compound  system  method  Si-Cl separation at the saddle point for the dissociating bond [Å]  magnitude of the imaginary vibrational wavenumber at the saddle point, slab kept rigid [cm⁻¹]  net Bader charge on the adsorbate in the activated complex [e]  ΔZPE‡ (forward) [eV]
bond scission in adsorbed SiCl$_4$ yielding SiCl$_3$* + Cl* on the Ni/Si termination of NiSi(010) (Miller indices for b < a < c)  -  rev-vdW-DF2  2.15  112  -0.22  -0.02
the reaction SiH3Cl* → SiH3* + Cl* on Si-terminated C54-TiSi2(111) precovered with 8.8 Si per nm²  1.36 nm² cell  rev-vdW-DF2  2.37  162  -0.16  -0.02